| formula | space group | case | theory | remark | result |
|---|---|---|---|---|---|
| HfMoN2 | P-6m2 | - | LAK | doubtful: it includes the strain energy of another functional's geometry | E_form -1.00 eV atom⁻¹ |
| NaMgBO3 | No. 15 | ε_[100] = -0.5%, uniaxial | DFT (PBE) | - | static dielectric constant ε0 8.6 |